| Compound | Symmetry | Functional | Remark | Result |
|---|---|---|---|---|
| Cu2 Ni5 | C2/m, no. 12 | r2SCAN meta-GGA | doubtful: two programs disagree under PBEsol | average DOS within approximately ±0.4 eV of the Fermi level 1.022 states/eV per atom |
| MnCr2TeO8 | Cmmm | r2SCAN meta-GGA | not the ground state | average DOS within approximately ±0.4 eV of the Fermi level 0.197 states/eV per atom; max. atomic spin moment m_s 2.904 μB |